Calculated properties

formula & symmetry & case & experimental value & functional & remark & result \\
\hline
CsCl-type LiPb & - & - & - & PBEsol & - & second-order elastic constant C44 17.43 GPa; Poisson's ratio (Voigt–Reuss–Hill average) 0.340; v_L (polycrystal) 2.566 km s⁻¹; speed of sound (shear waves, polycrystal) 1.264 km s⁻¹; Debye temperature from elastic constants 151.8 K \\
anatase titanium dioxide & - & uniaxially strained by +2% along [001] & unstrained TiO2 (anatase, I41/amd): smallest direct gap = 3.5 eV & GW (G0W0 from PBE) & - & computed lowest direct bandgap 4.061 eV \\
O7ScSi2Y & C2, #5 & +1.5% equibiaxial strain in (001), other strain components zero & - & PBE & doubtful & hole effective mass m_h* harmonically averaged over directions 2.422 mₑ \\
Mn2S4Tb & Cccm, #66 & - & - & PBE & - & lattice constant a 5.986 angstrom; b-axis lattice constant 9.600 angstrom; c 9.811 angstrom \\
In2NP & R3m, #160 & fixed In2NAs cell & - & r2SCAN & - & density of states within about 0.2 eV of the Fermi energy 0.123 states/eV per atom \\
GaAlP2 & P3m1 & -0.5% uniaxial strain along [0001] & - & GLLB-SC & - & conduction-band effective mass 0.30 mₑ \\
full-Heusler MnRu2Si & - & - & - & PBEsol & - & formation energy from the elements -0.4 eV per atom \\
O9Pb3Ti2Zr & Pmm2, #25 & - & - & PW91 & - & formation energy from the elements -2.5 eV per atom \\
GdIn2Lu & Fm-3m, #225 & - & - & PBE & doubtful & density of states within about 0.2 eV of the Fermi energy 0.703 states/eV per atom; spin polarization ratio near the Fermi energy -22.39 % \\
GaGe3Ni2 & C2221, #20 & - & - & PBE & - & magnetic moment 0.0 μB/atom \\
wurtzite zinc sulfide & - & ε_biax = -3.6% in the (11-20) plane & - & revPBE & doubtful & mean in-plane stress (negative in compression) -4.317 GPa \\
TiPtNi2Si4 & Pm & - & - & PBEsol & - & formation energy from the elements -0.5 eV per atom \\
NaHZr2O5 & Cm & - & - & r2SCAN+D3(BJ) & - & conduction-band effective mass 1.27 mₑ \\
HfMo2O8Ti & P2/m, #10 & uniaxially strained by +1.5% along [001] & - & r2SCAN & - & density of states within about 0.4 eV of the Fermi energy 0.307 states/eV per atom; spin polarization ratio near the Fermi energy 99.36 %; maximum spin magnetic moment on a single atom 1.053 μB; strain energy per atom 1.137 meV per atom; σ_uniaxial (tensile > 0) 2.147 GPa \\
Mo3Te8W & Pm, #6 & - & - & PBE+D3(BJ) & - & density of states within about 0.4 eV of the Fermi energy 0.356 states/eV per atom \\
CLi6Se & P-6m2, #187 & pressure: 12 GPa & - & PBE+D3(BJ) & - & computed energy gap 0.0 eV \\
Ba2O9SrTi3 & Amm2, #38 & - & - & PBEsol & - & lattice constant a 3.935 angstrom; b-axis lattice constant 5.607 angstrom; c 16.84 angstrom; density ρ 5.809 g/cc; mean nearest-neighbour distance 2.070 angstrom; distance from titanium to the closest atom in its first coordination shell 1.875 angstrom \\
rock-salt ZrN & Fm-3m & - & - & r2SCAN & - & density of states within about 0.2 eV of the Fermi energy 0.316 states/eV per atom; avg. Fermi velocity v_F 10.65 10⁵ m/s \\
Co5La & Cccm, #66 & uniaxially strained by -3.6% along [010] & - & LDA & - & first-shell La bond distance (max.) 3.158 angstrom; mean lateral strain ε_lat 1.411 % \\
HfNbO6Pb2 & P4/mmm, #123 & ε_biax = +1.5% in the (001) plane & - & PET-MAD-S 1.6 (machine-learned potential) & - & strain energy per atom 6.647 meV per atom; mean in-plane stress (negative in compression) 5.016 GPa \\
CaZnO2 & R3m & - & - & rigid-ion Morse (force field) & - & minimum optical phonon frequency ω_min at the Γ point (imaginary modes negative) 72.77 cm^-1 \\
Nb3ReS4Se4 & P3m1, #156 & - & - & r2SCAN & doubtful: it includes the strain energy of another functional's geometry & formation energy from the elements -0.8 eV per atom \\
PtRhCu2 & R3m & on the lattice of PtNiCu2 & - & optB88-vdW & - & density of states within about 0.2 eV of the Fermi energy 1.059 states/eV per atom; avg. Fermi velocity v_F 3.419 10⁵ m/s \\
SSe2Sn3 & P-3m1, #164 & - & - & PBEsol & - & density ρ 5.957 g/cc; mean nearest-neighbour distance 2.925 angstrom; lattice constant a 4.157 angstrom; c 10.17 angstrom; ⟨d_NN⟩ (Sn site, 6-fold coordination) 2.939 angstrom \\